crystal & symmetry & functional & remark & result \\
\hline
L12 Pd$_{3}$V & - & MEAM (force field) & not the ground state & frequency of the lowest Γ-point optical mode (negative values denote imaginary frequencies) 143.4 1/cm \\
AlGaCu$_{2}$O$_{2}$Se$_{2}$ & C2 & DFT-r2SCAN & - & E$_{form}$ -1.07 eV atom⁻¹ \\